First-principles data

When the point defect Ca_Sr (next to 6 P and 8 Pd) in orthorhombic Sr2Pd3P3 (space group Immm, no. 71) (25% Ca doping) is calculated with r2SCAN, the N(E) within ~0.4 eV of EF is 0.333 states/eV per atom. We ran revTPSS on the point defect Ba_i^{0} in tetragonal BaMg4Ge3 (space group P4/mmm, no. 123) (32-atom host supercell, chemical potentials taken from the elemental phases) (remark: doubtful: it includes the strain energy of another functional's geometry) and found that its formation energy E_f is 1.78 eV. When monoclinic Cs2Zn2STe2(110) surface (space group C2/m, no. 12) (8.2 Å thin film) is calculated with HSEsol, the theoretical band gap is 2.97 eV. When the point defect V_At^{0} in cubic silver astatide (space group F-43m, no. 216) (At-rich limit, 32-atom supercell) is calculated with r2SCAN (remark: doubtful), the formation energy E_f is 2.11 eV.